DFT results

Task: estimate the r²SCAN+U result for CuMg2F6 (Cmce).
Answer: net magnetization 0.11 Bohr magnetons per atom

Task: estimate the r²SCAN shifted to the HSE06 gap result for BaBe$_{2}$As$_{2}$ (I4/mmm, no. 139).
Answer: index of refraction at 589 nm for light polarized perpendicular to the c-axis 3.18 and refractive index for 589 nm light polarised parallel to the c-axis 3.51

Q: What does r2SCAN give for CaPt$_{2}$Al$_{5}$ (Immm, no. 71)?
A: The imaginary part of the interband dielectric function at 3 eV is 13 and the imaginary part of the interband dielectric function at 5 eV is 6.8.

Task: estimate the r²SCAN+U result for HfTaMoO$_{6}$ (P-31c, no. 163).
Answer: average Bader volume of Hf 10.0 Å^3, average Bader volume of Ta 9.0 Å^3, average Bader volume of Mo 13.1 Å^3 and average Bader volume of O 12.8 Å^3

Q: What does r²SCAN+rVV10 give for Ba$_{3}$MnPuS$_{6}$ (R-3c, no. 167)?
A: The minimum Mn–S interatomic distance is 2.56 Å, the minimum Pu–S interatomic distance is 2.73 Å and the minimum Ba–S interatomic distance is 3.16 Å.

Q: What does r²SCAN+rVV10 give for indium(I) selenide (P-3m1, no. 164)?
A: The 5s orbital population per In atom (occupied states) is 1.4, the mean energy of the filled indium 5s states measured from the Fermi level is -4.95 eV, the 5p orbital population per In atom (occupied states) is 1.5, the 4p orbital population per Se atom (occupied states) is 4.5 and the mean energy of the filled selenium 4p states measured from the Fermi level is -3.94 eV.

Q: What does HSE06 give for Na$_{2}$Fe(CO$_{3}$)(SO$_{4}$) (P2$_{1}$/m, no. 11)?
A: The magnitude of the largest Fe magnetic moment within atomic spheres is 3.42 μ_B.

Q: What does r2SCAN give for K$_{2}$CaPu$_{3}$O$_{12}$ (C2/m, no. 12)?
A: The total spin magnetic moment with spin-orbit coupling is 3.77 μB per formula unit.

Q: What does HSE06 give for BaCu(SO$_{4}$)$_{2}$ (P-1, no. 2)?
A: The magnitude of the largest Cu magnetic moment within atomic spheres is 0.81 μ_B.

Q: What does r2SCAN give for CaLa$_{3}$Ru (Cm, no. 8)?
A: The theoretical band gap is 0.00 eV.

Q: What does r2SCAN give for Ho$_{7}$Co$_{6}$Sn$_{23}$ (P-3m1, no. 164)?
A: The Fermi-level DOS projected onto Ho 5d orbitals (per eV per Ho atom) is 0.25, the Fermi-level DOS projected onto Co 3d orbitals (per eV per Co atom) is 0.53, the Fermi-level DOS projected onto Sn 5s orbitals (per eV per Sn atom) is 0.033 and the Fermi-level DOS projected onto Sn 5p orbitals (per eV per Sn atom) is 0.14.

Q: What does r2SCAN give for WMoCr$_{2}$ (P4/mmm, no. 123)?
A: The ρλ product along the least favorable axis is 9.99 ×10⁻¹⁶ Ω m² and the degree of spin polarization of the current is -21 %.

Task: estimate the r2SCAN result for ZrRu$_{6}$P$_{4}$ (P-6m2, no. 187).
Answer: electronic DOS at the Fermi energy 0.36 per eV per atom

Q: What does r²SCAN+rVV10 give for Cs$_{3}$AgPb$_{2}$Br$_{9}$ (P-3m1, no. 164)?
A: The real part of the relative permittivity at 633 nm is 3.0 and the dielectric loss factor ε″ at 633 nm wavelength is 0.59.

Q: What does r2SCAN give for trimanganese silicide (I4/mmm, no. 139)?
A: The ρλ product along the least favorable axis is 24.3 ×10⁻¹⁶ Ω m² and the degree of spin polarization of the current is -62 %.

Task: estimate the r2SCAN result for Pd$_{2}$TiSi (Cmcm, no. 63).
Answer: mean atoms-in-molecules (AIM) charge on Pd -0.88 e, mean atoms-in-molecules (AIM) charge on Ti 1.51 e and mean atoms-in-molecules (AIM) charge on Si 0.25 e

Task: estimate the r2SCAN result for Nb$_{2}$RhPd (P4/mmm, no. 123).
Answer: perceptual lightness L* 84, a* value -2, CIE b* 8 and C* 8

Q: What does r2SCAN give for Hf$_{6}$N (P-31m, no. 162)?
A: The plasma energy is 2.41 eV, the rms electron group velocity at E$_{F}$ is 2.59 ×10⁵ m/s, the figure of merit ρ$_{0λ}$ is 23.6 ×10⁻¹⁶ Ω m², the minimum plasma frequency is 2.11 eV, the plasma frequency along the direction where it is highest is 2.91 eV and the resistivity–mean free path product along the best axis is 16.3 ×10⁻¹⁶ Ω m².

Q: What does r2SCAN give for Y$_{2}$Zn (I4/mmm, no. 139)?
A: The unscreened Drude plasma energy is 2.59 eV, the lowest bulk plasmon energy is 12.61 eV, the −Re(ε)/Im(ε) at a wavelength of 633 nm is 0.11, the solar absorptance α$_{s}$ (opaque) is 45 %, the luminous transmittance of a 10 nm thick film is 32 % and the average imaginary part of the interband relative permittivity (800–2500 nm) is 34.

Q: What does r²SCAN+rVV10 give for CeSc2Br6 (C2/m)?
A: The minimum Sc–Br interatomic distance is 2.69 Å and the minimum Ce–Br interatomic distance is 3.01 Å.

Q: What does r²SCAN shifted to the HSE06 gap give for Cs$_{8}$Ga$_{5}$H$_{15}$ (Fd-3, no. 203)?
A: The direct-transition absorption onset at α = 10 × 10⁴ cm⁻¹ is 3.90 eV, the direct optical absorption coefficient α at λ = 589 nm is 0.00 per μm and the theoretical maximum power conversion efficiency of a 0.5 μm thick solar cell from direct absorption is 1.4 %.

Q: What does r2SCAN give for NiRhPtZn (I-4m2)?
A: The average Bader volume of Ni is 10.3 Å^3, the average Bader volume of Rh is 15.1 Å^3, the average Bader volume of Pt is 17.6 Å^3 and the average Bader volume of Zn is 10.0 Å^3.

Q: What does r2SCAN give for HfZrGa2 (Amm2)?
A: The electric field gradient V$_{zz}$ at Hf is -5.15 ×10²¹ V/m², the η of the EFG at Hf is 0.93, the Hf quadrupolar coupling constant C$_{Q}$ (absolute value) is 420 MHz, the highest ν$_{NQR}$(Hf) is 81.5 MHz, the electric field gradient V$_{zz}$ at Zr is 1.89 ×10²¹ V/m² and the η of the EFG at Zr is 0.61.

Task: estimate the r²SCAN with spin–orbit coupling result for C$_{5}$H$_{8}$N$_{4}$O$_{4}$ (Cc, no. 9).
Answer: SOC-induced valence-band spin splitting 0.00 meV and SOC-induced conduction-band spin splitting 0.00 meV

Q: What does r²SCAN+U give for KSrMnO$_{4}$ (P2$_{1}$2$_{1}$2$_{1}$, no. 19)?
A: The atomic volume is 15.1 Å^3/atom.

Task: estimate the r²SCAN+rVV10 result for K3TaBr8 (P63mc).
Answer: minimum Ta–Br interatomic distance 2.48 Å and minimum K–Br interatomic distance 3.10 Å

Task: estimate the r²SCAN+U result for CsRb2NpF6 (C2/m).
Answer: Np magnetic moment 3.44 μ_B

Q: What does r²SCAN+rVV10 give for Hf$_{4}$Fe$_{2}$Bi$_{5}$ (P2/m, no. 10)?
A: The NN Fe–Fe separation is 2.47 Å, the minimum Hf–Fe interatomic distance is 2.56 Å, the minimum Fe–Bi interatomic distance is 2.88 Å and the minimum Hf–Bi interatomic distance is 3.04 Å.

Task: estimate the r2SCAN result for Sr2NiCu3Sb4 (P-4m2).
Answer: 400–700 nm absorption cross section per volume of a sphere in water in the small-particle limit 19 μm²/μm³ and 700–1350 nm absorption cross section per volume of a sphere in water in the small-particle limit 8.5 μm²/μm³

Q: What does r2SCAN give for AgGeO(AsO$_{4}$) (C2/c, no. 15)?
A: The CBM effective mass is 0.32 m₀.

Q: What does r²SCAN+rVV10 give for YInS3 (Ama2)?
A: The CBM effective mass is 0.63 m₀.

Q: What does r2SCAN give for VNi2Cu (P4/mmm)?
A: The perceptual lightness L* is 82, the a* value is 0.00, the CIE b* is -3 and the C* is 3.